{"compound": "potassium chromium fluoride (K₃CrF₇)", "space_group": "P4/mbm", "system": "magnetic ordering: ferromagnetic", "method": "PBEsol", "net moment [μB per atom]": 0.18}
{"compound": "GeY2Te4", "space_group": "I-4m2", "system": "on the lattice of GeSb2Te4", "method": "PBE", "calculated band gap [eV]": 0.57}